Simulation summary

trirutile NiO₆Sb₂ by Meep, on r2SCAN with the gap of HSE06 => WGP extinction ratio at λ = 248 nm 7.7 dB, transmittance of the wire-grid polarizer at 248 nm 75 %
BiO₇Sr₄ (P2₁, No. 4) by Meep, on r2SCAN with the gap of HSE06 => WGP extinction ratio at λ = 248 nm 8.6 dB, transmittance of the wire-grid polarizer at 248 nm 69 %